Computed values

When SiH2I2* → SiH2I* + I* over Si-terminated NbSi2(10-12) in the presence of 3.9 N(CH3)2 per nm² (lateral cell area: 1.53 nm²) is calculated with r2SCAN+rVV10//rev-vdW-DF2 (remark: not checked against measurements; an adsorbed state may be short-lived; it may split as it lands; the layer rearranges into a higher form than its reference, and a lower one may exist), the ΔEr (each adsorbed species calculated separately) is -1.13 eV.
We ran DFT (r2SCAN) on Si_C near the interface of 4H-SiC(11-20) capped with nitrided SiO2 (5.3 Å into the 4H-SiC from interface 2, at a site bonded to 4 Si, Fermi level at the VBM of 4H-SiC, against Si and graphite) (remark: one site in one model; not checked against measurements) and found that its formation energy of the defect with charge q = +2 is 4.64 eV, its formation energy of the defect with charge q = +1 is 4.25 eV and its formation energy of the defect with charge q = 0 is 4.27 eV.
When interstitial H in amorphous In-Si oxide (In:Si = 5:1) (155-atom sample no. 3) is calculated with DFT (r2SCAN) (remark: a learned potential made the glass; not checked against measurements; the RPA puts such levels lower in energy), the Ec − E(+1/-1) between the ground-state sites of the two charge states (q = -1: hydride only) is -0.94 eV and the (+1/-1) charge transition level below the conduction band minimum, between the most stable site of each charge state is -0.60 eV.
We ran RPBE//rev-vdW-DF2 on Cl adsorbed as a single atom on RhAl(110) with Al/Rh termination and 4.9 AlCl units per nm² preadsorbed (lateral cell area: 1.01 nm²) (remark: the same calculation in rev-vdW-DF2 missed its lab check on clean surfaces; an adsorbed state may be short-lived) and found that its E_ads (negative if bound) is -2.61 eV and its coverage-induced change in adsorption energy from the clean surface (positive if weaker) is 0.39 eV.